PbHgSe2 (R-3m)
functional: DFT (r2SCAN)
formation energy from the elements: -0.37 eV per atom

Sr2LaTaO6 (R-3)
functional: hybrid DFT (HSE06)
C33: 196.1 GPa
C44: 43.66 GPa
Voigt-Reuss-Hill Poisson ratio ν_VRH: 0.325
speed of sound (longitudinal, polycrystalline): 5.570 km/s
speed of sound (shear waves, polycrystal): 2.839 km/s
θD from elastic constants: 382.3 K

tetragonal perovskite lead titanate
functional: LDA+U
computed smallest valence-to-conduction band gap at the same k-point: 2.859 eV

Cu2CaSiTe3S (#7)
functional: DFT (r2SCAN)
mean Ca-site bond distance (CN = 4): 3.049 Å

Al5Mo4Ir (#123)
functional: DFT-PBEsol
remark: without LO-TO splitting
maximum zone-center phonon frequency (no LO-TO splitting): 363 1/cm

Zn2SbTi3O8 (#166), (10-10) biaxial strain, ε = -1%
functional: hybrid DFT (HSE06)
V/N: 11.4 Å^3/atom

C4F6 (#166), (0001) biaxial strain, ε = +3%
functional: HSE06+D3
remark: doubtful: two programs disagree under rVV10
V/N: 14.8 Å^3/atom

SnHf3Si (#65)
functional: DFT (r2SCAN)
remark: doubtful
mean density of states in a window of roughly ±0.2 eV centred on EF: 0.627 states/eV per atom